{"formula": "CaSi(BO3)2", "sg": "R-3", "case": "interstitial H atom (H_i)", "xc": "HSE06", "(+/-) level relative to the valence band maximum [eV]": 4.36, "(+/-) level's depth below the conduction band minimum [eV]": 3.49}
{"formula": "Ag2SnSe3", "sg": "Imm2", "case": "Sr dopant on an Ag site (SrAg)", "xc": "HSE06", "(+/0) level relative to the valence band maximum [eV]": 0.05, "(+/0) level's depth below the conduction band minimum [eV]": 0.06}
{"formula": "monoclinic HfO2", "case": "complex formed by an interstitial Cu atom and an Y dopant on a Hf site (Cu_i–Y_Hf)", "xc": "r²SCAN", "(2+/+) level relative to the valence band maximum [eV]": 0.57, "(+/0) level relative to the valence band maximum [eV]": 1.94, "(0/2-) level relative to the valence band maximum [eV]": 4.19}
{"formula": "BiI3", "sg": "P-31m", "case": "interstitial Cu", "xc": "r²SCAN+rVV10 with HSE06 band edges", "(2+/+) level relative to the valence band maximum [eV]": 0.57, "(2+/+) level's depth below the conduction band minimum [eV]": 2.31, "(+/0) level relative to the valence band maximum [eV]": 2.32, "(+/0) level's depth below the conduction band minimum [eV]": 0.57, "(0/-) level relative to the valence band maximum [eV]": 2.56, "(0/-) level's depth below the conduction band minimum [eV]": 0.32}
{"formula": "Zn2Ge2As3P", "sg": "C2", "case": "O dopant on a P site (OP)", "xc": "HSE06", "(+/0) level relative to the valence band maximum [eV]": 0.39, "(+/0) level's depth below the conduction band minimum [eV]": 0.96, "(0/-) level relative to the valence band maximum [eV]": 0.59, "(0/-) level's depth below the conduction band minimum [eV]": 0.76}
{"formula": "HgBeTe2", "sg": "I-42d", "case": "Te on the Hg site (TeHg)", "xc": "r²SCAN+rVV10 with HSE06 band edges", "(-/2-) level relative to the valence band maximum [eV]": 1.42, "(-/2-) level's depth below the conduction band minimum [eV]": 0.49}
{"formula": "AgBS2", "sg": "R3c", "case": "S on the B site (SB)", "xc": "HSE06", "(+/0) level relative to the valence band maximum [eV]": 1.11, "(+/0) level's depth below the conduction band minimum [eV]": 1.93, "(0/-) level relative to the valence band maximum [eV]": 1.28, "(0/-) level's depth below the conduction band minimum [eV]": 1.76}
{"formula": "beta-Ga2O3", "case": "complex formed by a Ca dopant on a Ga site and a C dopant on an O site (CaGa–CO)", "xc": "PBE0", "(0/2-) level relative to the valence band maximum [eV]": 4.07}